First-principles data

We ran PBEsol on rhombohedral Cd5S3Se2 in R3m and found that its electron effective mass is 0.08 electron masses.